Calculated properties

| Formula | Space group | Method | Result |
|---|---|---|---|
| triclinic Na2SO4·8H2O | P-1 | r2SCAN+rVV10 | stiffness matrix element C44 11.0 GPa; stiffness matrix element C55 13.9 GPa; stiffness matrix element C66 15.1 GPa; stiffness matrix element C14 0.6 GPa; stiffness matrix element C15 0.0 GPa; stiffness matrix element C16 0.3 GPa |
| hexagonal Ca3AuAl3Sn2 | P-62m | r2SCAN meta-GGA | DOS at EF with SOC 0.17 per eV per atom |